DFT (r2SCAN) run on La3TaS7 in #63 (remark: doubtful) finished: orientationally averaged effective hole mass (harmonic average) = 1.424 mₑ